First-principles data

crystal; case; functional; bond angle Si-O-Hf [degrees]
alpha-quartz SiO₂; interstitial oxygen neighboring a hafnium dopant on a silicon site, charge -2, C1 symmetry, atom: the defect's O, with 1 Si and 1 Hf as neighbours; r2SCAN; 152